Calculated properties

We ran r2SCAN+rVV10 on a neutral Ta interstitial in TaPtSe4 in P-3m1 (24-atom cell, from the pure elements) (remark: doubtful: it includes the strain energy of another functional's geometry) and found that its defect formation energy is 0.25 eV. We ran revPBE on V_{O} (q = 0) (next to 1 Ga and 2 Sc) in AlGa2O6Sc in #8 (30-atom supercell, referenced to the pure elements) (remark: doubtful: it includes the strain energy of another functional's geometry) and found that its defect formation energy is 4.48 eV.